DFT results

Q: What does LDA give for aluminium nitride (space group F-43m, no. 216) (+1.5% uniaxial deformation along [111])?
A: The energy relative to the unstrained cell is 3.009 meV/atom and the uniaxial stress, positive in tension is 6.425 GPa.

Task: estimate the r2SCAN+D3(BJ)-ATM result for KSrRhF6 (space group P312, no. 149) (under biaxial strain of +1.5% in the (11-20) plane).
Answer: energy relative to the unstrained cell 1.273 meV/atom and mean in-plane stress, positive in tension 0.823 GPa